First-principles data

formula & case & functional & remark & result \\
\hline
gas-phase reaction Ta(OMe)5 + H2S → Ta(OMe)4(SH) + MeOH & - & r2SCAN-D4//PBE0-D3(BJ) & not checked against measurements & reaction enthalpy at 298 K 19.7 kJ mol⁻¹ \\
amorphous InGaO_x (In/Ga = 1/5) & Ga atom (neighbours O at 1.91, 1.92, 2.02, 2.09 and 2.25 Å; H at 1.66 Å; nearest metal Ga at 3.02 Å; 1.66 Å from the defect) at interstitial H (charge -1; as H on metal; nearest metals Ga at 1.7 Å, In at 2.3 Å, Ga at 2.5 Å, In at 2.8 Å and In at 3.1 Å) & LAK ΔSCF on r2SCAN geometries & not checked against measurements; a learned potential made the glass; usually not the lowest form at this charge; without the cell's charged background, about 0.2 eV higher per unit of positive charge & Ga 2p chemical shift in binding energy, referenced to the average of all Ga sites in the defect-free film -0.55 eV \\
amorphous InZnO_x (In/Zn = 1/3) & O atom (bonded to 1 In and 3 Zn; 3.69 Å from the defect) at interstitial H (charge -1; as H on metal; nearest metals Zn at 1.7 Å, Zn at 1.8 Å, Zn at 2.5 Å, Zn at 2.6 Å and Zn at 3.0 Å) & r²SCAN & such values missed their lab check; a learned potential made the glass; usually not the lowest form at this charge; includes a lasting rearrangement of the glass; the sign means little, as η is near 1 & NQCC C_Q for ¹⁷O 1.35 MHz; electric field gradient asymmetry parameter 0.93 \\
antipolar orthorhombic (Pbca) Hf0.5Zr0.5O2 with La on 6.25% of the cation sites and compensating vacancies on 1.56% of the O sites & clamped to the polar phase's (111) plane at +3% biaxial strain, in its own lowest orientation, one quasi-random Hf15Zr15La2O63 cell & r2SCAN+rVV10 & - & mean atomic charge of La from Bader analysis 2.16 e; mean atomic charge of Hf from Bader analysis 2.73 e; mean atomic charge of Zr from Bader analysis 2.68 e; mean atomic charge of O from Bader analysis -1.36 e \\
the gas-phase reaction SiEt4 → SiHEt3 + C2H4 & - & PBE0-D3(BJ) & not checked against measurements & enthalpy of activation, ΔH‡, at T = 298 K for one step 352.0 kJ mol⁻¹; ΔS‡ (298 K, 1 bar), one step 0 J/(mol K) \\
product complex of the gas-phase ligand exchange Mo(CH2CHCH2)Cp(CO)2 + SiH2Cl2 → MoCpCl(CO)2 + SiH2ClCH2CHCH2 & multiplicity = 1 & ωB97M-V//ωB97X-D3(BJ) & not checked against measurements & H − H(separated reactants) at 298 K 11.4 kJ mol⁻¹ \\
gas-phase dissociation MoCp2⁺ → MoCp + Cp⁺ & - & ωB97M-V//ωB97X-D3(BJ) & not checked against measurements & energy change on dissociation at 0 K 7.89 eV \\
anatase TiO2 co-doped with 1 Dy and 1 Ta on Ti sites per 8 formula units & most stable arrangement identified, cell fully relaxed at 0 GPa & PBEsol & the same calculation in r2SCAN+rVV10 missed its lab check; these methods wrongly put other TiO2 phases below rutile & energy difference ΔE relative to the rutile structure -69.7 meV per formula unit \\